The reaction [C4H9O3P]H* + Mo(NtBu)2(NMe2)2 → [C4H9O3P]Mo(NtBu)2(NMe2)* + HNMe2 (Mo(NtBu)2(NMe2)2 = bis(tert-butylimido)bis(dimethylamido)molybdenum) at a full inhibitor layer of butylphosphonic acid (bound by BuPO3H2 + OH* → PC4H10O3* + H2O; 3.4 per nm²), less one molecule per cell, on amorphous SiO2 with 4.1 OH per nm² (1.45 nm² cell) was studied in r2SCAN+rVV10 (remark: not checked against measurements; a lower path may exist; one patch of a glass that a learned potential made; the slab has a lower form; the top may be a constrained point on the way into the layer), where its ETS relative to the separated reactants equals -0.62 eV.